[r²SCAN] Tb2MgNi6Al9 [P6/mmm]: density = 5.64 g/cm³, energy above competing phases = -7 meV/atom, states at Fermi level = 0.37 per eV per atom
[r2SCAN+rVV10] CsSrAsSe4 [Pnma]: density = 4.44 g/cm³, cohesive energy = 3.50 eV/atom
[PBEsol] ScHfAu4 [C2/m]: density = 15.65 g/cm³, energy above competing phases = -29 meV/atom, states at Fermi level = 0.19 per eV per atom
[r²SCAN] behierite (tantalum borate): density = 8.00 g/cm³, energy above competing phases = -68 meV/atom, cohesive energy = 7.18 eV/atom [observed: density = 7.86 g/cm³ (behierite)]
[PBEsol] Hf3CN [R3m]: density = 13.23 g/cm³, energy above competing phases = 25 meV/atom, states at Fermi level = 0.78 per eV per atom
[r2SCAN+rVV10] LiAgGa2S4 [I-4]: density = 3.88 g/cm³, energy above competing phases = -1 meV/atom, cohesive energy = 3.80 eV/atom
[r²SCAN] KBaBi [P63/mmc]: density = 5.21 g/cm³, energy above competing phases = -51 meV/atom, cohesive energy = 2.66 eV/atom
[r²SCAN] K5AlO4 [Pca21]: density = 2.60 g/cm³, energy above competing phases = 44 meV/atom, cohesive energy = 3.76 eV/atom